DFT results

crystal	space group	method	lowest optical-branch frequency at the BZ center (negative for an imaginary mode) [cm-1]
orthorhombic intermetallic Zr6IrCu5	#65	PET-OMat-S (machine-learned potential)	27.77